Calculated properties

HSE06 on r2SCAN+rVV10 geometries run on 1L-Ga2S3 (α-In2Se3 type), biaxial strain of +2%, optimized from a polar starting geometry, lower metal four-coordinate and upper metal six-coordinate (remark: not checked against measurements) finished: out-of-plane 2D polarization (positive upward) = -14.16 pC/m, ΔV (vacuum above minus vacuum below) = -1.599 V